Simulation summary

MACE-MPA-0 (machine-learned potential) gives orthorhombic NiPd5Ge3 in Amm2, No. 38 (uniaxial strain ε = +1.2% along [010]) a strain energy of 0.692 meV atom⁻¹ and a uniaxial stress σ (positive in tension) of 1.210 GPa.
PET-MAD-S 1.6+D3(BJ) (machine-learned potential) gives orthorhombic GaLiAsCl in I212121, No. 24 (-1% (010) biaxial strain) a strain energy of 0.702 meV atom⁻¹ and an average in-plane normal stress (+ tensile, − compressive) of -0.523 GPa.